First-principles data

HSE06-D3(BJ) on r²SCAN+rVV10 geometries run on one N2 molecule on free-standing monolayer 1H-MoS2 with a vacancy of one Mo and all its six S neighbours, chemisorbed (remark: one such state, which may not be the lowest) finished: size of the largest atomic moment that opposes the main one (in its PAW sphere) = 0.89 μB, size of the largest atomic moment (in its PAW sphere) = 1.05 μB, calculated gap between the filled and empty levels at Γ (in a periodic sheet of 74 atoms) = 0.89 eV